[r2SCAN-D4//ωB97X-D3(BJ)] gas-phase reaction Sc(OH)2Cl + H2O → Sc(OH)3 + HCl (remark: the same calculation in ωB97M-V missed its lab check on transition metals' reaction enthalpies; a structure keeps a stray imaginary mode): H(products) − H(reactants) at 298 K = 50.9 kJ mol⁻¹
[ωB97M-V/SMD//B3LYP-D4] third activated complex of the reaction in which an aqueous OH⁻ ion breaks the silicon–germanium bond of the SiGe model compound Si(GeH3)(OH)F-GeH3, 3 further explicit waters, etchant at 1 mol/L, associative path; at this point: H transfer: intrinsic atomic orbital partial charge on the central silicon atom = 1.60 e, IAO atomic charge on the departing Ge atom = -0.11 e